Computed values

## aluminium nitride, vacancy-beryllium pair (VN–BeAl), most stable configuration of each charge state
DD-r²SCAN results
remark: not checked against measurements
relaxation volume in charge state +2 with the Fermi level at the valence band maximum: 3.1 Å^3
V_rel (q = +2, EF = CBM): 17.1 Å^3
gradient of formation energy against tensile biaxial strain, (001) plane, charge +2, p-type limit (EF at VBM): 75 meV/%
dE_f/dε for uniaxial stress ∥ [100] (ε > 0 in tension, q = +2, EF = E_VBM, min. over orientations): 15 meV/%
maximum strain derivative of the defect formation energy over orientations, uniaxial tension along [100], charge state +2, Fermi level at the VBM: 50 meV/%

## cubic BAs in F-43m, As on B's site next to Si on B's site, in its lowest form at each charge
r²SCAN results
remark: the pair may not be bound; not checked against measurements
relaxation volume in charge state +1 with the Fermi level at the valence band maximum: 32.8 Å^3
V_rel (q = +1, EF = CBM): 31.7 Å^3
minimum dE_f/dε over defect orientations for biaxial tensile strain in the (001) plane, q = +1, EF at the VBM: -462 meV/%
(dE_f/dε_∥)_max over orientations, (001) biaxial strain, tension positive, q = +1, EF = E_VBM: -406 meV/%
dE_f/dε for uniaxial stress ∥ [110] (ε > 0 in tension, q = +1, EF = E_VBM, min. over orientations): -258 meV/%
maximum strain derivative of the defect formation energy over orientations, uniaxial tension along [110], charge state +1, Fermi level at the VBM: -186 meV/%

## alpha-aluminum(III) oxide in R-3c, rhombohedral, silicon-carbon pair (SiAl–CAl), most stable configuration of each charge state
DD-r²SCAN results
remark: not checked against measurements
relaxation volume in charge state +1 with the Fermi level at the valence band maximum: -4.3 Å^3
V_rel (q = +1, EF = CBM): 3.7 Å^3

## rutile GeO2 in P42/mnm, As on Ge's site next to Si on Ge's site, in its lowest form at each charge
r²SCAN results
remark: not checked against measurements
relaxation volume in charge state -1 with the Fermi level at the valence band maximum: 6.0 Å^3
V_rel (q = -1, EF = CBM): -2.2 Å^3
gradient of formation energy against tensile biaxial strain, (001) plane, charge -1, p-type limit (EF at VBM): -80 meV/%
dE_f/dε (uniaxial stress ∥ [100], tensile ε > 0, q = -1, EF = E_VBM): -21 meV/%

## wurtzite beryllium monoxide in P63mc, hexagonal, vacancy-nickel pair (VBe–NiBe), most stable configuration on the diffusion path
PBEsol results
remark: a rival form or path lies close; not checked against measurements
relaxation volume in charge state -2 with the Fermi level at the valence band maximum: 11.2 Å^3
V_rel (q = -2, EF = CBM): -4.2 Å^3

## WC in P-6m2, Ar migration by the interstitial mechanism, at rest Ar takes a site of C and pushes that atom out, at the highest saddle for diffusion in three dimensions, Ar next to 5 W and 4 C, host C displaced off the lattice sites
r²SCAN results
remark: rough, from a coarse k-mesh
Ω_rel: 19.6 Å^3

## hexagonal Ta5N6 in P63/mcm, hexagonal, hydrogen interstitial (H_i), most favorable site, H coordination: 1 N, host N off-lattice
r²SCAN results
remark: the real crystal is probably full of vacancies, unlike this ideal one; rough, from a coarse k-mesh
Ω_rel: 1.9 Å^3

## indium monophosphide, indium-site rhodium (RhIn), most stable configuration of each charge state
HSE06 results
relaxation volume in charge state -1 with the Fermi level at the valence band maximum: -13.9 Å^3
V_rel (q = -1, EF = CBM): -28.1 Å^3
gradient of formation energy against tensile biaxial strain, (001) plane, charge -1, p-type limit (EF at VBM): 56 meV/%
dE_f/dε (uniaxial stress ∥ [110], tensile ε > 0, q = -1, EF = E_VBM): 28 meV/%

## hafnon (hafnium(IV) silicate), hydrogen-silicon pair (H_i–Si_Hf), most stable configuration of each charge state
r²SCAN results
remark: not checked against measurements
relaxation volume in charge state +1 with the Fermi level at the valence band maximum: -5.4 Å^3
V_rel (q = +1, EF = CBM): -1.4 Å^3
gradient of formation energy against tensile biaxial strain, (001) plane, charge +1, p-type limit (EF at VBM): 284 meV/%
dE_f/dε for uniaxial stress ∥ [100] (ε > 0 in tension, q = +1, EF = E_VBM, min. over orientations): 57 meV/%
maximum strain derivative of the defect formation energy over orientations, uniaxial tension along [100], charge state +1, Fermi level at the VBM: 213 meV/%

## bixbyite diindium trioxide, silicon-nitrogen pair (SiIn–NO), most stable configuration of each charge state
DD-r²SCAN results
remark: not checked against measurements
relaxation volume in charge state +4 with the Fermi level at the valence band maximum: 9.3 Å^3
V_rel (q = +4, EF = CBM): 32.1 Å^3
minimum dE_f/dε over defect orientations for biaxial tensile strain in the (001) plane, q = +4, EF at the VBM: -232 meV/%
(dE_f/dε_∥)_max over orientations, (001) biaxial strain, tension positive, q = +4, EF = E_VBM: 39 meV/%
dE_f/dε for uniaxial stress ∥ [110] (ε > 0 in tension, q = +4, EF = E_VBM, min. over orientations): -101 meV/%
maximum strain derivative of the defect formation energy over orientations, uniaxial tension along [110], charge state +4, Fermi level at the VBM: 17 meV/%

## orthorhombic molybdenum mononitride in Pnma, orthorhombic, B_i diffusion, B substitutional on a N site by kick-out in the ground state, highest saddle of 3D migration, B coordinated by 2 N
r²SCAN results
remark: rough, from a coarse k-mesh
Ω_rel: 10.8 Å^3

## beta-trisilicon tetranitride in P63/m, hexagonal, magnesium-magnesium pair (MgSi–MgSi), most stable configuration of each charge state
DD-r²SCAN results
remark: the pair may not be bound; not checked against measurements
relaxation volume in charge state -3 with the Fermi level at the valence band maximum: 19.8 Å^3
V_rel (q = -3, EF = CBM): 13.0 Å^3

## cubic Y2O3 in Ia-3, Fe on Y's site, in its lowest form at each charge
r²SCAN results
remark: not checked against measurements
defect relaxation volume for q = 0: -11.9 Å^3

## elemental silicon, bismuth-aluminum pair (BiSi–AlSi), most stable configuration of each charge state
DD-r²SCAN results
defect relaxation volume for q = 0: 19.6 Å^3
biaxial strain coefficient of the formation energy, (001) plane, tensile strain positive, charge state q = 0: -153 meV/%
dE_f/dε for uniaxial stress ∥ [110] (ε > 0 in tension, q = 0, min. over orientations): -76 meV/%
strain derivative of the defect formation energy for uniaxial stress along [110] (tensile strain positive), charge state 0, maximum over defect orientations: -68 meV/%

## cubic trinickel silicide in Pm-3m, cubic, chlorine trapped by the nickel vacancy, Cl coordinated by 4 Ni and 4 Si
r²SCAN results
remark: rough, from a coarse k-mesh
Ω_rel: 11.0 Å^3

## cassiterite (tin(IV) oxide), zinc-tantalum pair (ZnSn–TaSn), most stable configuration of each charge state
DD-r²SCAN results
remark: not checked against measurements
relaxation volume in charge state -1 with the Fermi level at the valence band maximum: -0.1 Å^3
V_rel (q = -1, EF = CBM): -8.7 Å^3
gradient of formation energy against tensile biaxial strain, (001) plane, charge -1, p-type limit (EF at VBM): -25 meV/%
dE_f/dε (uniaxial stress ∥ [100], tensile ε > 0, q = -1, EF = E_VBM): -5 meV/%

## cubic calcium difluoride, yttrium-sodium pair (YCa–NaCa), most stable configuration of each charge state
DD-r²SCAN results
remark: not checked against measurements
defect relaxation volume for q = 0: 0.4 Å^3
biaxial strain coefficient of the defect formation energy ((001) plane, tensile positive), lowest value over all orientations, charge state 0: -5 meV/%
max. slope of formation energy vs. (001) biaxial tensile strain across orientational variants of the defect, charge 0: -2 meV/%
dE_f/dε for uniaxial stress ∥ [110] (ε > 0 in tension, q = 0, min. over orientations): -4 meV/%
strain derivative of the defect formation energy for uniaxial stress along [110] (tensile strain positive), charge state 0, maximum over defect orientations: 1 meV/%

## magnesium monoxide, titanium-nitrogen pair (TiMg–NO), most stable configuration of each charge state
DD-r²SCAN results
remark: not checked against measurements
defect relaxation volume for q = 0: 4.4 Å^3

## cubic cobalt disilicide in Fm-3m, cubic, oxygen interstitial (O_i), one host Co atom pushed out of its lattice position
r²SCAN results
remark: another form may be the real one; another form has nearly the same energy
relaxation volume in a 192-site supercell: 9.2 Å^3
d_min(defect–Si): 1.73 angstrom
Bader net charge of the oxygen atom forming the defect: -1.68 e

## gallium monoarsenide, gallium-site molybdenum (MoGa), most stable configuration of each charge state
r²SCAN results
remark: the spin is unsure
defect relaxation volume for q = 0: 3.0 Å^3
biaxial strain coefficient of the defect formation energy ((001) plane, tensile positive), lowest value over all orientations, charge state 0: -23 meV/%
max. slope of formation energy vs. (001) biaxial tensile strain across orientational variants of the defect, charge 0: 0 meV/%
dE_f/dε for uniaxial stress ∥ [110] (ε > 0 in tension, q = 0, min. over orientations): -12 meV/%
strain derivative of the defect formation energy for uniaxial stress along [110] (tensile strain positive), charge state 0, maximum over defect orientations: 0 meV/%

## 4H-carborundum, carbon self-interstitial paired with silicon-site vanadium, most stable configuration of each charge state
r²SCAN results
remark: not checked against measurements
defect relaxation volume for q = 0: 14.0 Å^3
biaxial strain coefficient of the formation energy, (001) plane, tensile strain positive, charge state q = 0: -494 meV/%
dE_f/dε for uniaxial stress ∥ [100] (ε > 0 in tension, q = 0, min. over orientations): -255 meV/%
strain derivative of the defect formation energy for uniaxial stress along [100] (tensile strain positive), charge state 0, maximum over defect orientations: -83 meV/%

## monoclinic zirconium(IV) oxide in P21/c, monoclinic, niobium-fluorine pair (NbZr–FO), most stable configuration of each charge state
HSE06 results
remark: not checked against measurements
relaxation volume in charge state +1 with the Fermi level at the valence band maximum: -1.5 Å^3
V_rel (q = +1, EF = CBM): -2.1 Å^3

## hafnium zirconate in Pc, monoclinic, magnesium-carbon pair (MgHf–CO), ordered alloy, lowest-energy configuration for each charge state
r²SCAN results
remark: not checked against measurements
relaxation volume in charge state +2 with the Fermi level at the valence band maximum: 4.4 Å^3
V_rel (q = +2, EF = CBM): 8.5 Å^3
gradient of formation energy against tensile biaxial strain, (001) plane, charge +2, p-type limit (EF at VBM): -69 meV/%
dE_f/dε (uniaxial stress ∥ [100], tensile ε > 0, q = +2, EF = E_VBM): -24 meV/%

## orthorhombic disilicon dinitride oxide in Cmc21, orthorhombic, hydrogen-phosphorus pair (H_i–P_Si), most stable configuration of each charge state
DD-r²SCAN results
remark: not checked against measurements
relaxation volume in charge state -2 with the Fermi level at the valence band maximum: 17.9 Å^3
V_rel (q = -2, EF = CBM): -2.4 Å^3
gradient of formation energy against tensile biaxial strain, (001) plane, charge -2, p-type limit (EF at VBM): -261 meV/%
dE_f/dε (uniaxial stress ∥ [100], tensile ε > 0, q = -2, EF = E_VBM): -119 meV/%